DFT results

At the r2SCAN level, an O atom (bonded to 1 In, 1 Ga and 1 Zn; 2.91 Å from the defect) at an O vacancy holding two H (charge 0; as two H on metals; the missing O was bonded to 1 Ga and 2 Zn; nearest metals Zn at 1.5 Å, Zn at 2.7 Å, Zn at 2.8 Å, Zn at 3.5 Å and Ga at 3.5 Å) in amorphous InGaZnO4 (a-InGaZnO4) (remark: such values missed their lab check; a learned potential made the glass; the structure isn't a minimum in HSE06; includes a lasting rearrangement of the glass) shows a quadrupole coupling C_Q of ¹⁷O of 5.16 MHz and a field-gradient asymmetry η of 0.21.